DFT results

CrRhGa (space group P3m1) by DFT-PBEsol (remark: doubtful) => net moment 0.06 μB/atom
monoclinic MnAu6Zn (space group C2/m) by LDA+SOC => net moment 0.50 μB/atom
stibivanite-2M (Sb2VO5), AFM, alternating (001) planes by LAK => net moment 0.00 μB/atom
LTO La2NiO4, external pressure of 2.5 GPa by DFT-PBEsol => net moment 0.08 μB/atom